Calculated properties

TiRuSi (space group P-62m), on the lattice of TiCoSi / PBEsol / calculated bandgap: 0.00 eV
tetragonal CoNiCd<sub>2</sub> (space group P4/mmm, no. 123) / OFR2 / density of states N(E) averaged over approximately E<sub>F</sub> ± 0.2 eV: 0.796 states/eV per atom / average band velocity magnitude at E<sub>F</sub>: 2.545 10⁵ m/s
trigonal Rh<sub>3</sub>NiGa<sub>2</sub> (space group P-3m1, no. 164), +1.5% shear strain between [0001] and [11-20] / rMS-RPBEl / magnetic moment per atom: 0.29 μB per atom
trigonal Ga<sub>9</sub>NAs<sub>8</sub> (space group P31m, no. 157), +2.4% biaxial strain in the (10-10) plane / PBEsol (remark: doubtful: differences from other cells or methods may come from unequal k-meshes, smearings or other settings) / lowest Γ-point phonon frequency excluding acoustic modes (imaginary reported as negative): 54.89 cm^-1